First-principles data

Ga5AlSi6P6 (Cm) by BEEF-vdW => cell volume per atom 21 A^3/atom
TlCl3 (C2/m) by r2SCAN+D3(BJ) => calculated band gap 2.6 eV
GaZn2 (I4/mmm), Ge incorporated on the Ga sublattice (Ge_Ga), 1 out of 9 by r2SCAN (remark: doubtful: the cells may differ in a second way, such as a distortion that only some of them made, so their differences needn't come from the stated change) => unit-cell edge length a 3.629 Å, c-axis length 7.350 Å, doped-site bond distance d_avg, averaged over the 10 nearest neighbours 2.724 Å, relative variation of the volume per atom 0.926 %
Zr2Hf3Ge3 (P6_3/mcm), Ti incorporated on the Zr sublattice (Ti_Zr), 1 out of 8 by HSE06 => mean density of states in a window of roughly ±0.4 eV centred on EF 0.378 states/eV per atom
CoRh2Ru (P4/mmm), (110)-oriented surface, slab thickness = 5.6 Å by LDA => mean density of states in a window of roughly ±0.2 eV centred on EF 1.679 states/eV per atom, spin polarization around the Fermi energy -26.08 %, maximum local spin moment 1.353 μB
ZnCu6O8 (Fm-3m) by LDA (remark: doubtful: it includes the strain energy of another functional's geometry) => heat of formation -0.9 eV atom⁻¹
MnMg3N3 (Cmcm) by HSE06 => calculated max. energy gap near EF 1.769 eV, calculated ε(lowest unoccupied) − ε(highest occupied) 1.769 eV, maximum local spin moment 1.828 μB
GeS2 (I-42d), Pt incorporated on the Ge sublattice (Pt_Ge), 1 out of 10 by PBEsol (remark: doubtful) => calculated max. energy gap near EF 0.887 eV [observed: undoped GeS2 (phase not stated): band gap = 3.4 eV]
Bi4Ni4Ce3La (P-43m) by PBEsol => net magnetization 0.2 μB/atom
Ta2V3W (R-3m), neutral V vacancy, 24-atom cell, from the pure elements by r2SCAN => energy of formation 3.7 eV
Cs2Zn2STe2 (C2/m), (110) surface, 4.1 Å film by HSE06 => average nearest-neighbor distance ⟨dNN⟩ 2.654 Å, film thickness t from the outermost nuclear positions 3.148 Å, minimum nearest-neighbour distance 2.229 Å
Pt7MnSi2 (I4/mmm), (100)-oriented surface, slab thickness = 3.9 Å by LDA (remark: not the ground state) => net magnetization 0.5 μB/atom
Al2Co3Mo (P4/mmm), (110)-oriented surface, slab thickness = 9.7 Å by r2SCAN (remark: doubtful: it includes the strain energy of another functional's geometry) => E_surf 2.7 J/m^2
RbCl2F (P4/mmm) by r2SCAN => average electron effective mass 0.55 m0
MoUC2 (Pnma), (001)-oriented surface, slab thickness = 11.0 Å by HSE06 => workfunction 5.0 eV
Zr4N3 (I4/mmm), (100)-oriented surface, slab thickness = 11.4 Å by HSE06 => calculated band gap 0.0 eV
RuRbF6 (R-3m) by HSE06 => net magnetization 0.4 μB/atom
Fe5Ni (P-1) by SevenNet-0 (machine-learned potential) => bulk modulus K 140 GPa
RuCeSi3 (I4mm) by PBEsol => heat of formation -0.8 eV atom⁻¹
SnRb2As2 (Ibam), P incorporated on the As sublattice (P_As), 1 out of 12 by vdW-DF3-opt1 (remark: doubtful: it includes the strain energy of another functional's geometry) => energy of substitution 0.1 eV
Zr6C3O2 (C2/m), neutral C vacancy (V_C) (site 1 of 2), calculated in a cell of 33 atoms by r2SCAN => mean density of states in a window of roughly ±0.4 eV centred on EF 0.361 states/eV per atom
TiMnIrSn (F-43m), (110) surface, 6.5 Å film by PBEsol => maximum local spin moment 3.642 μB
CrAgP2S6 (P2/c), Cd incorporated on the Ag sublattice (Cd_Ag), 1 out of 4 by r2SCAN (remark: not the ground state) => total magnetic moment per cell 11 μB, maximum local spin moment 2.736 μB
Mg3CaSr2, thin film exposing the (110) face, ≈9-Å-thick layer with the outermost Ca substituted by Y, indices in the ordered crystal's lattice basis by HSE06 => mean density of states in a window of roughly ±0.2 eV centred on EF 0.951 states/eV per atom
Mg7AgSi4 (Cm), far pair by r2SCAN => mean density of states in a window of roughly ±0.4 eV centred on EF 0.245 states/eV per atom
β-InSe (P6_3/mmc), nanosheet, 1 layer thick by rev-vdW-DF2 => hole effective mass (harmonic mean over directions) 3.786 m0
BAs, thin film exposing the (110) face, t ≈ 12 Å, outermost As atoms replaced with P by PBEsol => workfunction 5.2 eV
Al2GaPdLa, thin film exposing the (100) face, ~9 Å slab cut parallel to {100} of the tetragonal parent structure, with Si occupying the outermost Al sites by BEEF-vdW => workfunction 4.0 eV
Hf2MnRh, (110) film, about 9 Å thick by LDA => workfunction 4.1 eV
ZnNbTi2 (I4/mmm), (100)-oriented surface, slab thickness = 3.9 Å by TM => mean density of states in a window of roughly ±0.2 eV centred on EF 1.279 states/eV per atom
Ni7Pd5, thin film exposing the (100) face, ~12 Å slab cut parallel to {10-12} of the hexagonal parent structure, with Pt occupying the outermost Pd sites by r2SCAN => mean density of states in a window of roughly ±0.2 eV centred on EF 0.867 states/eV per atom, spin polarization around the Fermi energy -69.14 %, maximum local spin moment 1.097 μB
ilmenite SnZnO3, Au incorporated on the Sn sublattice (Au_Sn), 1 out of 8 by r2SCAN => unit-cell edge length a 5.310 Å, c-axis length 14.07 Å, doped-site bond distance d_avg, averaged over the 6 nearest neighbours 2.115 Å, relative variation of the volume per atom 0.182 %